Computed values

Hf3Zr2N5 [Cm] / r2SCAN+SOC / electronic density of states near the Fermi level (within about 0.4 eV): 0.315 states/eV per atom
orthorhombic Cs₂RbMnO₄ (100) surface [Imm2], 6.3 Å thick film / DFT-r2SCAN / ionization potential (IP): 3.0 eV
tetragonal Ag₂ZnAsS₄ [I-4], neutral zinc vacancy, 32-atom host supercell, chemical potentials taken from the elemental phases / DFT-HSE06 (remark: doubtful: it includes the strain energy of another functional's geometry) / defect formation enthalpy ΔH_f: 0.8 eV
Sc₃PdGa₂, thin (101)-oriented layer, film thickness ~9 Å, {310}-oriented with respect to the parent cubic axes, Pb in place of the outermost Ga / DFT-PBEsol / average nearest-neighbor distance ⟨d_NN⟩: 2.778 Å / vertical distance between the top and bottom atoms: 8.865 Å / distance from a substituted site to the nearest host atom in the film: 2.993 Å
cubic DyCu₄In [F-43m], tin replacing indium, 1 of 4 replaced / DFT-PBEsol (remark: doubtful: the cells may be in different spin or electronic states, so their differences needn't come from the stated change) / substitutional energy: -0.5 eV
orthorhombic SrZn₂Al₅ (100) surface [Immm], 10.4 Å thick film / DFT-PBEsol / surface energy per unit area: 0.8 J/m^2
trigonal TiCoGe [P31m] / DFT-PBEsol / a-axis length: 6.085 Å / c: 3.722 Å
La3MoW2N6 [C2/m] / PET-OMAD-S (machine-learned potential) / highest Γ-point phonon frequency of the simulation cell: 751.9 cm-1
orthorhombic AgCoF₄ (010) surface [Cmmm], 3.6 Å thick film / PBEsol+SOC (remark: not the ground state) / E_vac − E_F: 6.9 eV
Ti2Nb2CN3 [P4mm], O substituting for N (site 3 of 3), 1 in 12 / DFT-PBEsol / electronic density of states near the Fermi level (within about 0.4 eV): 0.445 states/eV per atom
tetragonal HgSb₂ (110) surface [I4₁/amd], 4.1 Å thick film / DFT-r2SCAN / calculated band gap: 0.8 eV
cubic NaAg₃ZrS₄ [P-43m] / DFT-PBEsol / highest Γ-point phonon frequency of the simulation cell: 372.8 cm-1 / longitudinal sound speed in the polycrystalline material: 3.706 km s⁻¹